Compound, Space group, System, Functional, Remark, Result
In5AlP5Sb, P3m1, "S substituting for P (site 2 of 5), 1 in 15", DFT (PBEsol), doubtful, ΔE_sub 0.14 eV
Mg₃Y₂, P4/mmm, "neutral yttrium vacancy defect (8-fold site), 40-atom cell", HISS, -, N(E) within ~0.4 eV of EF 0.632 states/eV per atom